Computed values

BaTiTe2H2 (Pmm2), +2.25% biaxial strain in the (100) plane by DFT (PBE) (remark: doubtful: the gap is so narrow that the bands may be crossed or inverted) => theoretical electronic band gap 0.10 eV
WMoO4 (P-6m2), -1% biaxial strain in the (0001) plane by PBE+D3(BJ) (remark: without LO-TO splitting) => highest Γ-point phonon frequency 734 1/cm
LuGaYN$_{3}$ (Imm2), at 9 GPa by DFT (PBE) => atomic volume 12.2 Å^3/atom
InGaBN$_{3}$ (Cm) by r2SCAN meta-GGA => theoretical electronic band gap 1.58 eV
Li$_{3}$La (Pm$\bar{3}$m) by SCAN => E$_{f}$ 0.26 eV/atom
PbSi$_{2}$ (I$\bar{4}$m2) by MACE-MPA-0 (machine-learned potential) => atomic volume 26.8 Å^3/atom
Cu$_{3}$PSb (Pmm2) by DFT (PBE) => E$_{f}$ 0.17 eV/atom
TaWMoS$_{6}$, two-dimensional structure, +1.2% biaxial strain in its plane by DFT (PBEsol) => min. optical phonon freq. at Γ (imag. as negative) 90.46 1/cm